Calculated properties

Within r2SCAN+rVV10, tetragonal Br₃Cs₂F₂Rb₃ [I4/mmm] is found to have a formation energy of -2.30 eV/atom.